- CaCdMg2Se4 (Cm): GLLB-SC electron effective mass m* 0.24 mₑ
- BaPbZr2O6 (Pmm2): RPBE electron effective mass m* 0.70 mₑ
- GeO8PbSi2 (P3m1): PBE electron effective mass m* 0.61 mₑ
- NaNbO6Sb2 (P4mm), 4 GPa: r2SCAN+rVV10 electron effective mass m* 0.56 mₑ
- ordered Mg0.5Zn0.5Cl2 (Cmmm): PBE electron effective mass m* 0.38 mₑ
- MgSe3Zn2 (Imm2): LDA electron effective mass m* 0.12 mₑ
- Sc4InN5 (R-3m): PBEsol electron effective mass m* 0.36 mₑ
- ordered GeS0.25Se0.625Te0.125 (Pm), +2% [100] uniaxial strain, lateral dimensions fixed: rev-vdW-DF2 (remark: doubtful: the result may have an error that comes from the set-up or the analysis) electron effective mass m* 0.28 mₑ